Simulation summary

compound & case & functional & remark & result \\
\hline
N_O in amorphous In-Ga-Zn-O (In:Ga:Zn = 1:2:1) & site: O, original bonds: O–Ga 1.84 Å, O–Ga 1.87 Å, O–Zn 2.33 Å & HSE06 (relaxed in HSE06) & a learned potential made the glass; not checked against measurements, and a related check on crystals missed; one site in one model & O-vacancy filling reaction energy vs. ½N2 (q_empty = 0, q_filled = -1, EF at CBM, favorable below zero) 0.36 eV; O-vacancy filling reaction energy vs. ½N2 (q_empty = +2, q_filled = -1, EF at CBM, favorable below zero) 0.17 eV \\
amorphous Ga2O3 with one O atom replaced by F & at the oxygen site whose three bonds to gallium measured 1.81, 1.89 and 1.90 Å before defect formation & DD-PBE0 & a learned potential made the glass; not checked against measurements; one site in one model & O-vacancy filling reaction energy vs. ½F2 (q_empty = 0, q_filled = +1, EF at CBM, favorable below zero) -2.80 eV; O-vacancy filling reaction energy vs. ½F2 (q_empty = +2, q_filled = +1, EF at CBM, favorable below zero) -6.93 eV \\
amorphous InGaZnO4 with one O atom replaced by N & O site originally coordinated by Ga (1.82 Å), Zn (2.01 Å) and In (2.11 Å) & HISS & a learned potential made the glass; not checked against measurements, and a related check on crystals missed; one site in one model & O-vacancy filling reaction energy vs. ½N2 (q_empty = 0, q_filled = -1, EF at CBM, favorable below zero) -0.52 eV; O-vacancy filling reaction energy vs. ½N2 (q_empty = +2, q_filled = -1, EF at CBM, favorable below zero) -1.49 eV \\
Cl_O in amorphous In-Ga-Zn-O (In:Ga:Zn = 3:2:1) & averaged over sites & HISS & a learned potential made the glass; not checked against measurements & O-vacancy filling reaction energy vs. ½Cl2 (q_empty = 0, q_filled = +1, EF at CBM, favorable below zero) -2.01 eV; O-vacancy filling reaction energy vs. ½Cl2 (q_empty = +2, q_filled = +1, EF at CBM, favorable below zero) -2.46 eV \\
substitutional nitrogen impurity (N_O) in an amorphous oxide of In and Zn in the atomic ratio 2:1 & site: O, original bond lengths: O–Zn 2.07 and 2.10 Å, O–In 2.17 and 2.32 Å & HISS & a learned potential made the glass; not checked against measurements, and a related check on crystals missed; one site in one model & O-vacancy filling reaction energy vs. ½N2 (q_empty = +2, q_filled = -1, EF at CBM, favorable below zero) 1.24 eV \\
substitutional nitrogen impurity (N_O) in an amorphous oxide of In and Ga in the atomic ratio 1:5 & at the oxygen site whose three bonds to gallium measured 1.85, 1.90 and 1.91 Å before defect formation & hybrid DFT (HSE06) & a learned potential made the glass; not checked against measurements, and a related check on crystals missed; one site in one model & O-vacancy filling reaction energy vs. ½N2 (q_empty = 0, q_filled = -1, EF at CBM, favorable below zero) -1.87 eV; O-vacancy filling reaction energy vs. ½N2 (q_empty = +2, q_filled = -1, EF at CBM, favorable below zero) -2.41 eV \\
substitutional fluorine impurity (F_O) in an amorphous oxide of Ga and Zn in the atomic ratio 1:2 & on a fourfold-coordinated O site with Zn neighbors at 1.90, 1.92, 1.95 and 2.04 Å in the defect-free host & HSE06 (relaxed in HSE06) & a learned potential made the glass; not checked against measurements; one site in one model & O-vacancy filling reaction energy vs. ½F2 (q_empty = 0, q_filled = +1, EF at CBM, favorable below zero) -3.79 eV; O-vacancy filling reaction energy vs. ½F2 (q_empty = +2, q_filled = +1, EF at CBM, favorable below zero) -4.61 eV \\
substitutional fluorine impurity (F_O) in an amorphous oxide of In and Ga in the atomic ratio 1:1 & site: O, original bonds: O–Ga 1.88 Å, O–Ga 1.93 Å, O–In 2.17 Å & hybrid DFT (HSE06) & a learned potential made the glass; not checked against measurements; one site in one model; includes a lasting rearrangement of the glass & O-vacancy filling reaction energy vs. ½F2 (q_empty = 0, q_filled = +1, EF at CBM, favorable below zero) -4.98 eV; O-vacancy filling reaction energy vs. ½F2 (q_empty = +2, q_filled = +1, EF at CBM, favorable below zero) -4.26 eV \\
N_O in amorphous In-Ga-Zn-O (In:Ga:Zn = 1:1:4) & site: O, original bond lengths: O–Zn 1.97 and 1.97 Å, O–In 2.08 and 2.48 Å & DFT (r2SCAN) & a learned potential made the glass; not checked against measurements, and a related check on crystals missed; one site in one model & O-vacancy filling reaction energy vs. ½N2 (q_empty = 0, q_filled = -1, EF at CBM, favorable below zero) 0.97 eV; O-vacancy filling reaction energy vs. ½N2 (q_empty = +2, q_filled = -1, EF at CBM, favorable below zero) 1.21 eV \\
Cl_O in amorphous In-Ga-Zn-O (In:Ga:Zn = 2:3:1) & site: O, original bonds: O–Ga 1.84 Å, O–Ga 1.87 Å, O–In 2.07 Å & hybrid DFT (HSE06) & a learned potential made the glass; not checked against measurements; one site in one model & O-vacancy filling reaction energy vs. ½Cl2 (q_empty = 0, q_filled = +1, EF at CBM, favorable below zero) -0.81 eV; O-vacancy filling reaction energy vs. ½Cl2 (q_empty = +2, q_filled = +1, EF at CBM, favorable below zero) -2.40 eV \\
N on O's site in amorphous Ga-Zn oxide (Ga:Zn = 1:1) & at an O site originally bonded to Ga at 1.84 Å, Ga at 1.89 Å, Zn at 1.91 Å & HISS & a learned potential made the glass; not checked against measurements, and a related check on crystals missed; one site in one model & O-vacancy filling reaction energy vs. ½N2 (q_empty = 0, q_filled = -1, EF at CBM, favorable below zero) -1.22 eV; O-vacancy filling reaction energy vs. ½N2 (q_empty = +2, q_filled = -1, EF at CBM, favorable below zero) -3.30 eV \\
substitutional nitrogen impurity (N_O) in an amorphous oxide of Ga and Zn in the atomic ratio 2:1 & O site, original bond lengths Ga–O 1.94 Å, Zn–O 1.97 Å, Zn–O 1.98 Å, Ga–O 2.13 Å & DFT (r2SCAN) & a learned potential made the glass; not checked against measurements, and a related check on crystals missed; one site in one model & O-vacancy filling reaction energy vs. ½N2 (q_empty = 0, q_filled = -1, EF at CBM, favorable below zero) -1.10 eV; O-vacancy filling reaction energy vs. ½N2 (q_empty = +2, q_filled = -1, EF at CBM, favorable below zero) -1.34 eV \\
substitutional nitrogen impurity (N_O) in an amorphous oxide of Ga and Zn in the atomic ratio 1:5 & on a fourfold-coordinated O site with Zn neighbors at 1.93, 1.95, 1.95 and 2.02 Å in the defect-free host & hybrid DFT (HSE06) & a learned potential made the glass; not checked against measurements, and a related check on crystals missed; one site in one model & O-vacancy filling reaction energy vs. ½N2 (q_empty = 0, q_filled = -1, EF at CBM, favorable below zero) -0.12 eV; O-vacancy filling reaction energy vs. ½N2 (q_empty = +2, q_filled = -1, EF at CBM, favorable below zero) -2.23 eV \\
substitutional nitrogen impurity (N_O) in an amorphous oxide of In and Zn in the atomic ratio 1:2 & site: O, original first shell: 3 Zn at 1.92/1.99/2.08 Å + 1 In at 2.10 Å & hybrid DFT (HSE06) & a learned potential made the glass; not checked against measurements, and a related check on crystals missed; one site in one model & O-vacancy filling reaction energy vs. ½N2 (q_empty = 0, q_filled = -1, EF at CBM, favorable below zero) 1.20 eV; O-vacancy filling reaction energy vs. ½N2 (q_empty = +2, q_filled = -1, EF at CBM, favorable below zero) 1.52 eV \\
substitutional nitrogen impurity (N_O) in an amorphous oxide of In and Zn in the atomic ratio 5:1 & averaged over sites & HISS & a learned potential made the glass; not checked against measurements, and a related check on crystals missed; the sites that gave a value needn't be typical & O-vacancy filling reaction energy vs. ½N2 (q_empty = +2, q_filled = -1, EF at CBM, favorable below zero) 0.93 eV; O-vacancy filling reaction energy vs. ½N2 (q_empty = 0, q_filled = -1, EF at CBM, favorable below zero) 0.56 eV \\
substitutional chlorine impurity (Cl_O) in an amorphous oxide of In and Ga in the atomic ratio 1:2 & site: O, original bonds: O–Ga 1.94 Å, O–Ga 1.97 Å, O–In 2.19 Å & hybrid DFT (HSE06) & a learned potential made the glass; not checked against measurements; one site in one model & O-vacancy filling reaction energy vs. ½Cl2 (q_empty = 0, q_filled = +1, EF at CBM, favorable below zero) -2.42 eV; O-vacancy filling reaction energy vs. ½Cl2 (q_empty = +2, q_filled = +1, EF at CBM, favorable below zero) -1.69 eV \\
substitutional chlorine impurity (Cl_O) in an amorphous oxide of In and Zn in the atomic ratio 1:3 & site: O, original first shell: 3 Zn at 1.95/1.98/2.01 Å + 1 In at 2.22 Å & hybrid DFT (HSE06) & a learned potential made the glass; not checked against measurements; one site in one model & O-vacancy filling reaction energy vs. ½Cl2 (q_empty = 0, q_filled = +1, EF at CBM, favorable below zero) -2.10 eV; O-vacancy filling reaction energy vs. ½Cl2 (q_empty = +2, q_filled = +1, EF at CBM, favorable below zero) -3.04 eV \\
F_O in amorphous In-Ga-Zn-O (In:Ga:Zn = 10:1:1) & averaged over sites & DD-PBE0 & a learned potential made the glass; not checked against measurements & O-vacancy filling reaction energy vs. ½F2 (q_empty = +2, q_filled = +1, EF at CBM, favorable below zero) -4.50 eV \\
F on O's site in amorphous In-Zn oxide (In:Zn = 1:1) & at an O site originally bonded to In at 2.10 Å, In at 2.14 Å, In at 2.17 Å, In at 2.18 Å & DD-PBE0 & a learned potential made the glass; not checked against measurements; one site in one model & O-vacancy filling reaction energy vs. ½F2 (q_empty = 0, q_filled = +1, EF at CBM, favorable below zero) -4.11 eV; O-vacancy filling reaction energy vs. ½F2 (q_empty = +2, q_filled = +1, EF at CBM, favorable below zero) -4.02 eV \\
F_O in amorphous In-Ga-Zn-O (In:Ga:Zn = 1:1:2) & O site, original bond lengths In–O 2.04 Å, Zn–O 2.07 Å, Zn–O 2.10 Å, In–O 2.17 Å & hybrid DFT (HSE06) & a learned potential made the glass; not checked against measurements; one site in one model & O-vacancy filling reaction energy vs. ½F2 (q_empty = 0, q_filled = +1, EF at CBM, favorable below zero) -3.52 eV; O-vacancy filling reaction energy vs. ½F2 (q_empty = +2, q_filled = +1, EF at CBM, favorable below zero) -4.85 eV \\
substitutional fluorine impurity (F_O) in an amorphous oxide of In and Ga in the atomic ratio 3:1 & at the oxygen site whose three bonds to indium measured 2.14, 2.19 and 2.28 Å before defect formation & DD-PBE0 & a learned potential made the glass; not checked against measurements; one site in one model & O-vacancy filling reaction energy vs. ½F2 (q_empty = 0, q_filled = +1, EF at CBM, favorable below zero) -4.59 eV; O-vacancy filling reaction energy vs. ½F2 (q_empty = +2, q_filled = +1, EF at CBM, favorable below zero) -4.91 eV \\
F_O in amorphous In-Ga-Zn-O (In:Ga:Zn = 2:1:2) & O site originally coordinated by Ga (1.80 Å), Zn (1.96 Å) and In (2.10 Å) & DD-PBE0 & a learned potential made the glass; not checked against measurements; one site in one model & O-vacancy filling reaction energy vs. ½F2 (q_empty = 0, q_filled = +1, EF at CBM, favorable below zero) -3.49 eV; O-vacancy filling reaction energy vs. ½F2 (q_empty = +2, q_filled = +1, EF at CBM, favorable below zero) -4.70 eV \\
F on O's site in amorphous In2O3 & at an O site originally bonded to In at 2.09 Å, In at 2.14 Å, In at 2.17 Å & HISS & a learned potential made the glass; not checked against measurements; one site in one model & O-vacancy filling reaction energy vs. ½F2 (q_empty = +2, q_filled = +1, EF at CBM, favorable below zero) -3.83 eV \\
F on O's site in amorphous In-Ga-Zn oxide (In:Ga:Zn = 4:2:3) & at an O site originally bonded to Ga at 1.80 Å, Zn at 1.89 Å, In at 2.14 Å & DD-PBE0 & a learned potential made the glass; not checked against measurements; one site in one model & O-vacancy filling reaction energy vs. ½F2 (q_empty = 0, q_filled = +1, EF at CBM, favorable below zero) -3.77 eV; O-vacancy filling reaction energy vs. ½F2 (q_empty = +2, q_filled = +1, EF at CBM, favorable below zero) -4.62 eV \\
N on O's site in amorphous In-Ga-Zn oxide (In:Ga:Zn = 1:4:1) & at an O site originally bonded to Ga at 1.87 Å, Ga at 2.10 Å, In at 2.18 Å & HSE06 (relaxed in HSE06) & a learned potential made the glass; not checked against measurements, and a related check on crystals missed; one site in one model & O-vacancy filling reaction energy vs. ½N2 (q_empty = 0, q_filled = -1, EF at CBM, favorable below zero) 0.26 eV; O-vacancy filling reaction energy vs. ½N2 (q_empty = +2, q_filled = -1, EF at CBM, favorable below zero) 0.75 eV \\
substitutional fluorine impurity (F_O) in an amorphous oxide of In and Zn in the atomic ratio 1:5 & site: O, original bond lengths: O–Zn 1.98 and 2.01 Å, O–In 2.16 and 2.23 Å & DD-PBE0 & a learned potential made the glass; not checked against measurements; one site in one model & O-vacancy filling reaction energy vs. ½F2 (q_empty = 0, q_filled = +1, EF at CBM, favorable below zero) -4.35 eV; O-vacancy filling reaction energy vs. ½F2 (q_empty = +2, q_filled = +1, EF at CBM, favorable below zero) -5.07 eV \\
N_O in amorphous In-Ga-Zn-O (In:Ga:Zn = 5:1:3) & fourfold O site in the pristine host, with Ga at 1.88 Å and In at 2.16, 2.18 and 2.23 Å & HSE06 (relaxed in HSE06) & a learned potential made the glass; not checked against measurements, and a related check on crystals missed; one site in one model & O-vacancy filling reaction energy vs. ½N2 (q_empty = 0, q_filled = -1, EF at CBM, favorable below zero) 1.24 eV; O-vacancy filling reaction energy vs. ½N2 (q_empty = +2, q_filled = -1, EF at CBM, favorable below zero) 2.00 eV \\
F_O in amorphous In-Ga-Zn-O (In:Ga:Zn = 2:1:3) & site: O, original bond lengths: O–Zn 1.98 and 2.02 Å, O–In 2.07 and 2.23 Å & HSE06 (relaxed in HSE06) & a learned potential made the glass; not checked against measurements; one site in one model & O-vacancy filling reaction energy vs. ½F2 (q_empty = 0, q_filled = +1, EF at CBM, favorable below zero) -4.07 eV; O-vacancy filling reaction energy vs. ½F2 (q_empty = +2, q_filled = +1, EF at CBM, favorable below zero) -5.32 eV \\